We ran r2SCAN+rVV10 on an orthorhombic (Pca2_1) HfO2(001) ferroelectric capacitor with N-terminated TiN(111) electrodes at zero bias (8 cation planes thick, rock-salt TiN strained to fit the film, abrupt single-domain model, polarization counted from cubic fluorite, at the interface that the polarization points away from) (remark: not checked against measurements; an electrode reconstructed; the film reconstructed here) and found that its interfacial Hf–Ti contact density (Hf in the film, Ti in the electrode) is 14.0 per nm², its smallest interatomic separation between film-side Hf and electrode-side Ti is 3.07 Å and its average Hf(film)–Ti(electrode) contact distance is 3.54 Å.